Computed values

We ran r2SCAN+rVV10 on SrLuCuTe₃ (Cmcm) and found that its principal component of the electric field gradient at the strontium site is -2.17 ×10²¹ V/m², its quadrupole asymmetry parameter for strontium is 0.44, its unsigned quadrupole coupling constant (QCC) of Sr is 16.0 MHz, its highest-frequency Sr NQR line is 2.63 MHz, its principal component of the electric field gradient at the lutetium site is -2.40 ×10²¹ V/m² and its quadrupole asymmetry parameter for lutetium is 0.83.

We ran r2SCAN meta-GGA on Ti₅NbAl₆ (Immm) and found that its principal component of the electric field gradient at the niobium site is 2.53 ×10²¹ V/m², its quadrupole asymmetry parameter for niobium is 0.17, its unsigned quadrupole coupling constant (QCC) of Nb is 19.6 MHz and its highest-frequency Nb NQR line is 3.25 MHz.

When Sc5Sn3As (P63/mcm) is calculated with r2SCAN meta-GGA, the principal component of the electric field gradient at the tin site is 12.0 ×10²¹ V/m², the quadrupole asymmetry parameter for tin is 0.41, the principal component of the electric field gradient at the arsenic site is 8.45 ×10²¹ V/m², the quadrupole asymmetry parameter for arsenic is 0.00, the unsigned quadrupole coupling constant (QCC) of As is 63.5 MHz and the highest-frequency As NQR line is 31.8 MHz.

We ran r2SCAN+rVV10 on Rb₃Y₃HfS₈ (R-3m) and found that its principal component of the electric field gradient at the hafnium site is 2.59 ×10²¹ V/m², its quadrupole asymmetry parameter for hafnium is 0.00, its unsigned quadrupole coupling constant (QCC) of Hf is 211 MHz and its highest-frequency Hf NQR line is 45.3 MHz.